crystal & space group & method & remark & E$_{form}$ [eV/atom] & expt. \\
\hline
Na$_2$CN$_2$ & C2/m & DFT (r2SCAN) & - & -0.64 & - \\
SnS$_2$ & Fd$\bar{3}$m & DFT-LDA & doubtful: it includes the strain energy of another functional's geometry & -0.50 & SnS2 (hexagonal, P-3m1): formation enthalpy -153.6 kJ/mol, or -0.5307 eV/atom (298.15 K) \\
CaAg$_3$Si & I4mm & DFT (PBEsol) & - & -0.20 & - \\
MgZrO3 & R32 & WC & doubtful: it includes the strain energy of another functional's geometry & -3.07 & - \\
NaScRuH$_6$ & F$\bar{4}$3m & PET-OMAD-S (machine-learned potential) & - & -0.48 & - \\
FeSc$_3$N & Pm$\bar{3}$m & DFT-LDA & - & -0.80 & - \\
SrAuSn & P6$_3$/mmc & DFT (PBEsol) & doubtful: it relaxed to a cell whose proportions differ from the given one's by over 8% & -0.71 & - \\
BaScCuTe$_3$ & Cmcm & PET-MAD-S 1.6 (machine-learned potential) & - & -1.40 & - \\
ScCu$_2$Au$_2$Sn & Imm2 & DFT-LDA & - & -0.32 & - \\
GaAl5N5As & Cm & DFT (r2SCAN) & - & -1.08 & - \\
Sr2Mg2SiGe & Pmc21 & WC & - & -0.57 & - \\
Mo$_3$S$_4$Se$_2$ & Cm & r2SCAN+rVV10 & - & -0.74 & - \\